Crystal  Symmetry  Theory  Remark  Result
hexagonal titanium (0001)/α-GaGeTe (0001) stack  -  r2SCAN+rVV10  -  shortest interatomic distance across the interface 2.72 Å; potential step due to the interface dipole 0.230 eV
hexagonal Nb$_2$AlC (0001)/hexagonal aluminum nitride (11$\bar{2}$0) stack, lattice match 3  -  r2SCAN+rVV10  this method failed a lab check: work of separation  work of interfacial separation 2.87 J/m^2
trigonal SrMg$_2$N$_2$ (0001)/cubic zinc selenide (110) stack  -  r2SCAN+rVV10  -  work of interfacial separation 0.654 J/m^2; shortest interatomic distance across the interface 1.91 Å; potential step due to the interface dipole -1.25 eV
cubic cesium fluoride (100)/cubic scandium oxide (100) stack  -  r2SCAN+rVV10  -  work of interfacial separation 1.35 J/m^2; shortest interatomic distance across the interface 2.06 Å; potential step due to the interface dipole -1.14 eV
rhombohedral alumina (0001)/fluorite thorium dioxide (111) stack  -  r2SCAN+rVV10  -  work of interfacial separation 1.36 J/m^2; shortest interatomic distance across the interface 1.84 Å; potential step due to the interface dipole 0.491 eV
Sc$_2$Hf$_4$Ta$_3$  #193  DFT-PBEsol  -  K$_0$ 122 GPa
In0.5Al0.1875Ga0.3125As/InAs0.625P0.375 on InP(001)  -  HSE06 with spin–orbit coupling  -  conduction band offset (InAs$_{0.625}$P$_{0.375}$ relative to In$_{0.5}$Al$_{0.1875}$Ga$_{0.3125}$As) -0.187 eV; valence band offset (In$_{0.5}$Al$_{0.1875}$Ga$_{0.3125}$As relative to InAs$_{0.625}$P$_{0.375}$) -0.0467 eV; calculated E$_g$(In$_{0.5}$Al$_{0.1875}$Ga$_{0.3125}$As) 0.931 eV; calculated E$_g$(InAs$_{0.625}$P$_{0.375}$) 0.697 eV
cubic silicon (110)/rhombohedral BiAlO$_3$ (11$\bar{2}$0) stack  -  r2SCAN+rVV10  -  shortest interatomic distance across the interface 1.67 Å; potential step due to the interface dipole 0.446 eV
Fm-3m LiBr(110) on P-43m Cu3TaS4(110), fit 2  -  r2SCAN+rVV10  -  work of interfacial separation 0.645 J/m^2; shortest interatomic distance across the interface 2.32 Å; potential step due to the interface dipole -0.267 eV
interface between vanadium (110) and rock salt-type zirconium carbide (001)  -  r2SCAN+rVV10  -  work of separation (WoS) 3.77 J/m^2; work of adhesion (limited to the metal's work of cohesion) 3.77 J/m^2; wetting angle θ 73.2 deg; interface spacing 1.37 Å
interface between thallium (0001) and N-ended tantalum nitride (10$\bar{1}$2) (tungsten carbide type)  -  r2SCAN+rVV10  -  work of separation (WoS) 0.950 J/m^2; work of adhesion (limited to the metal's work of cohesion) 0.938 J/m^2; wetting angle θ 0 deg; interface spacing 2.09 Å
rock-salt potassium iodide (100)/hexagonal cadmium sulfide (11$\bar{2}$0) stack  -  r2SCAN+rVV10  -  work of interfacial separation 0.451 J/m^2; shortest interatomic distance across the interface 3.01 Å; potential step due to the interface dipole -1.69 eV
Ta(110) on Ti2N(101) (anti-rutile structure)  -  r2SCAN+rVV10  -  work of separation (WoS) 3.79 J/m^2; work of adhesion (limited to the metal's work of cohesion) 3.79 J/m^2; wetting angle θ 71.0 deg; interface spacing 1.88 Å
Immm Sr2PdO3(001) on P4mm BaTiO3(210)  -  r2SCAN+rVV10  -  work of interfacial separation 1.17 J/m^2; shortest interatomic distance across the interface 1.96 Å; potential step due to the interface dipole -1.59 eV
monolayer zirconium disulfide stacked on monolayer platinum disulfide  -  HSE06 with r2SCAN's spin-orbit shift  -  calculated E$_g$(PtS$_2$) 2.62 eV; calculated E$_g$(ZrS$_2$) 1.98 eV
monoclinic lanthanum vanadate (001)/hexagonal cadmium sulfide (11$\bar{2}$0) stack  -  r2SCAN+rVV10  -  work of interfacial separation 0.637 J/m^2; shortest interatomic distance across the interface 2.26 Å; potential step due to the interface dipole -0.330 eV